Calculated properties

clean Pt(111) surface, surface Pt atom (bonded to H and 9 Pt; 0.1 Å above the adsorbate-free surface's top heavy atom; one of 2 alike) beside reacted dicobalt hexacarbonyl tert-butylacetylene (split into C12H9Co2O6 (on Pt) and H (on Pt)), coverage 0.94 per nm² / r²SCAN ΔSCF on r²SCAN+rVV10 geometries (remark: its lab check passed, but had no case like this; other products may be lower) / core-level Pt 4f7/2 binding energy (from the Fermi level, calibrated to one measured line): 70.92 eV / core-level Pt 4f7/2 binding-energy shift (relative to the substrate's own line): -0.15 eV / initial-state part of the Pt 4f7/2 shift (relative to the substrate's own line): -0.35 eV / final-state (screening) part of the Pt 4f7/2 shift (relative to the substrate's own line): 0.20 eV